Calculations on Ru at the Σ13 (510)[001] STGB in bcc Mo (solute on the Mo site 3.0 Å away from the interface plane, boundary area of 0.76 nm² per solute atom) with r²SCAN (remark: this method missed its lab check) yield an energy change on moving the solute from a substitutional site in bulk Mo to the segregation site of -0.26 eV.